DFT results

| Crystal | System | Functional | Remark | Ligand-uptake reaction energy [eV] |
|---|---|---|---|---|
| amorphous Al2O3 with 7.2 F/nm² | reaction Al* + F* + HNMe2(g) → Al(NMe2)* + HF(g) at a top Al atom (originally bonded to 2 O and 2 F), 1.11 nm² cell | RPBE//r2SCAN+rVV10 | not checked against measurements; one patch of a glass that a learned potential made; the surface is metastable, as it has a lower form | 1.30 |